First-principles data

According to RPBE, InP in F-43m (in shear on (111) along [-1-12], other stresses relaxed) (remark: past the first instability in r2SCAN) has a shear stress based on instantaneous area at a shear strain γ of 31.5% of 7.49 GPa, a shear stress based on instantaneous area at a shear strain γ of 35% of 7.41 GPa and a shear stress based on instantaneous area at a shear strain γ of 38.5% of 6.97 GPa. At the RPBE level, palladium in Fm-3m (fully relaxed (111)[11-2] shear deformation) shows a shear stress based on instantaneous area at a shear strain γ of 1.4% of 0.35 GPa, a shear stress based on instantaneous area at a shear strain γ of 3.5% of 0.76 GPa, a shear stress based on instantaneous area at a shear strain γ of 7% of 1.15 GPa, a shear stress based on instantaneous area at a shear strain γ of 10.5% of 1.32 GPa, a shear stress based on instantaneous area at a shear strain γ of 14% of 1.48 GPa and a shear stress based on instantaneous area at a shear strain γ of 17.5% of 1.65 GPa. According to DFT (PBEsol), Ta in Im-3m (in shear on (110) along [001], other stresses relaxed) (remark: past the first instability in r2SCAN) has a shear stress based on instantaneous area at a shear strain γ of 35.9% of 17.3 GPa, a shear stress based on instantaneous area at a shear strain γ of 36.8% of 16.2 GPa and a shear stress based on instantaneous area at a shear strain γ of 38.5% of 15.6 GPa. At the DFT (r2SCAN) level, elemental silicon in Fd-3m (fully relaxed (111)[11-2] shear deformation) shows a shear stress based on instantaneous area at a shear strain γ of 1.4% of 0.83 GPa, a shear stress based on instantaneous area at a shear strain γ of 3.5% of 2.03 GPa, a shear stress based on instantaneous area at a shear strain γ of 7% of 3.87 GPa, a shear stress based on instantaneous area at a shear strain γ of 10.5% of 5.42 GPa, a shear stress based on instantaneous area at a shear strain γ of 14% of 6.63 GPa and a shear stress based on instantaneous area at a shear strain γ of 17.5% of 7.49 GPa. According to DFT (r2SCAN), carborundum in F-43m (fully relaxed (111)[-1-12] shear deformation) has a shear stress based on instantaneous area at a shear strain γ of 33.2% of 51.7 GPa and a shear stress based on instantaneous area at a shear strain γ of 35% of 45.9 GPa. At the DFT (r2SCAN) level, gallium mononitride in P63mc (wurtzite-type, sheared along [-1-123] on (11-22) with the remaining stresses relaxed to zero) shows a shear stress based on instantaneous area at a shear strain γ of 1.4% of 1.76 GPa, a shear stress based on instantaneous area at a shear strain γ of 3.5% of 4.42 GPa, a shear stress based on instantaneous area at a shear strain γ of 7% of 8.61 GPa, a shear stress based on instantaneous area at a shear strain γ of 10.5% of 12.3 GPa, a shear stress based on instantaneous area at a shear strain γ of 14% of 15.6 GPa and a shear stress based on instantaneous area at a shear strain γ of 17.5% of 18.2 GPa. According to DFT (PBEsol), tungsten silicide in I4/mmm (C11b phase, pure shear stress on the (010) plane in the [100] direction) has a shear stress based on instantaneous area at a shear strain γ of 1.4% of 3.00 GPa, a shear stress based on instantaneous area at a shear strain γ of 3.5% of 7.42 GPa, a shear stress based on instantaneous area at a shear strain γ of 7% of 14.5 GPa, a shear stress based on instantaneous area at a shear strain γ of 10.5% of 21.0 GPa and a shear stress based on instantaneous area at a shear strain γ of 14% of 26.6 GPa. At the DFT (PBEsol) level, a periodically ordered alloy containing 1 Ga_Al per 2 Al lattice sites in aluminium nitride in P63mc (wurtzite, charge-neutral AlGaN2 cell, space group P3m1, Ga occupying entire (0001) planes, (10-10)[-12-10] shear with all other stress components relaxed) shows a shear stress based on instantaneous area at a shear strain γ of 1.4% of 1.60 GPa, a shear stress based on instantaneous area at a shear strain γ of 3.5% of 3.97 GPa, a shear stress based on instantaneous area at a shear strain γ of 7% of 7.74 GPa, a shear stress based on instantaneous area at a shear strain γ of 10.5% of 11.1 GPa, a shear stress based on instantaneous area at a shear strain γ of 14% of 14.0 GPa and a shear stress based on instantaneous area at a shear strain γ of 17.5% of 16.2 GPa. At the DFT (PBEsol) level, ruthenium monoaluminide in Pm-3m (fully relaxed (112)[-1-11] shear deformation) shows a shear stress based on instantaneous area at a shear strain γ of 21% of 15.9 GPa. According to DFT (PBEsol), Cu in Fm-3m (in shear on (111) along [-1-12], other stresses relaxed) has a shear stress based on instantaneous area at a shear strain γ of 1.4% of 0.58 GPa, a shear stress based on instantaneous area at a shear strain γ of 3.5% of 1.57 GPa, a shear stress based on instantaneous area at a shear strain γ of 7% of 3.44 GPa and a shear stress based on instantaneous area at a shear strain γ of 10.5% of 5.44 GPa. According to DFT (PBEsol), TaN in Fm-3m (in shear on (001) along [110], other stresses relaxed) (remark: in r2SCAN the structure is unstable, or nearly so, even before it's strained) has a shear stress based on instantaneous area at a shear strain γ of 1.4% of 0.79 GPa, a shear stress based on instantaneous area at a shear strain γ of 3.5% of 2.07 GPa, a shear stress based on instantaneous area at a shear strain γ of 7% of 4.74 GPa, a shear stress based on instantaneous area at a shear strain γ of 10.5% of 6.99 GPa, a shear stress based on instantaneous area at a shear strain γ of 14% of 8.99 GPa and a shear stress based on instantaneous area at a shear strain γ of 15.8% of 9.59 GPa. At the RPBE level, MoSi2 in I4/mmm (C11b structure, in shear on (013) along [100], other stresses relaxed) shows a shear stress based on instantaneous area at a shear strain γ of 1.4% of 2.63 GPa, a shear stress based on instantaneous area at a shear strain γ of 3.5% of 6.53 GPa, a shear stress based on instantaneous area at a shear strain γ of 7% of 12.7 GPa, a shear stress based on instantaneous area at a shear strain γ of 10.5% of 18.2 GPa, a shear stress based on instantaneous area at a shear strain γ of 14% of 22.7 GPa and a shear stress based on instantaneous area at a shear strain γ of 17.5% of 25.8 GPa. At the DFT (r2SCAN) level, Al in Fm-3m (under a constant hydrostatic pressure of 8 GPa, in shear on (111) along [11-2], other stresses relaxed, stress and strain counted from the hydrostatic state) shows a shear stress based on instantaneous area at a shear strain γ of 1.4% of 0.78 GPa, a shear stress based on instantaneous area at a shear strain γ of 3.5% of 1.88 GPa, a shear stress based on instantaneous area at a shear strain γ of 7% of 3.45 GPa, a shear stress based on instantaneous area at a shear strain γ of 10.5% of 4.43 GPa and a shear stress based on instantaneous area at a shear strain γ of 14% of 4.97 GPa. According to RPBE, silicon(IV) oxide in P3121 (α-quartz structure, (0001)[-12-10] shear, all other stress components relaxed) (remark: the indices depend on the axes' setting, which may be turned 180° about c from the usual one) has a shear stress based on instantaneous area at a shear strain γ of 1.4% of 0.65 GPa, a shear stress based on instantaneous area at a shear strain γ of 3.5% of 1.60 GPa, a shear stress based on instantaneous area at a shear strain γ of 5.2% of 2.31 GPa, a shear stress based on instantaneous area at a shear strain γ of 7% of 3.14 GPa, a shear stress based on instantaneous area at a shear strain γ of 7.9% of 3.66 GPa and a shear stress based on instantaneous area at a shear strain γ of 8.8% of 4.20 GPa. At the RPBE level, lithium metaniobate in R3c (LiNbO3-type, (01-12)[01-1-1] shear, other stress components relaxed) shows a shear stress based on instantaneous area at a shear strain γ of 8.4% of 4.64 GPa, a shear stress based on instantaneous area at a shear strain γ of 8.8% of 4.57 GPa, a shear stress based on instantaneous area at a shear strain γ of 9.2% of 4.26 GPa, a shear stress based on instantaneous area at a shear strain γ of 9.6% of 3.50 GPa and a shear stress based on instantaneous area at a shear strain γ of 10.5% of -4.76 GPa. According to DFT (r2SCAN), molybdenum in Im-3m (fully relaxed (123)[11-1] shear deformation) has a shear stress based on instantaneous area at a shear strain γ of 21% of 17.5 GPa, a shear stress based on instantaneous area at a shear strain γ of 24.5% of 18.1 GPa, a shear stress based on instantaneous area at a shear strain γ of 26.2% of 18.0 GPa and a shear stress based on instantaneous area at a shear strain γ of 28% of 17.3 GPa. According to DFT (PBEsol), carbon in Fd-3m ((111)[11-2] shear at a constant hydrostatic pressure of 8 GPa, other stress components relaxed, stress and strain relative to the hydrostatic state) has a shear stress based on instantaneous area at a shear strain γ of 1.4% of 7.02 GPa, a shear stress based on instantaneous area at a shear strain γ of 3.5% of 17.2 GPa, a shear stress based on instantaneous area at a shear strain γ of 7% of 33.3 GPa, a shear stress based on instantaneous area at a shear strain γ of 10.5% of 47.8 GPa, a shear stress based on instantaneous area at a shear strain γ of 14% of 60.8 GPa and a shear stress based on instantaneous area at a shear strain γ of 17.5% of 72.1 GPa. According to DFT (PBEsol), gallium monoarsenide in F-43m ((111)[11-2] shear at a constant hydrostatic pressure of 4 GPa, other stress components relaxed, stress and strain relative to the hydrostatic state) has a shear stress based on instantaneous area at a shear strain γ of 1.4% of 0.50 GPa, a shear stress based on instantaneous area at a shear strain γ of 3.5% of 1.19 GPa, a shear stress based on instantaneous area at a shear strain γ of 7% of 2.20 GPa, a shear stress based on instantaneous area at a shear strain γ of 10.5% of 3.06 GPa, a shear stress based on instantaneous area at a shear strain γ of 14% of 3.75 GPa and a shear stress based on instantaneous area at a shear strain γ of 17.5% of 4.24 GPa. At the DFT (PBEsol) level, aluminium oxide in R-3c (corundum prototype, shear system (0001)[2-1-10], all other strains free to relax) shows a shear stress based on instantaneous area at a shear strain γ of 1.4% of 1.96 GPa, a shear stress based on instantaneous area at a shear strain γ of 3.5% of 4.86 GPa, a shear stress based on instantaneous area at a shear strain γ of 7% of 9.47 GPa, a shear stress based on instantaneous area at a shear strain γ of 10.5% of 13.6 GPa, a shear stress based on instantaneous area at a shear strain γ of 14% of 16.8 GPa and a shear stress based on instantaneous area at a shear strain γ of 17.5% of 18.7 GPa.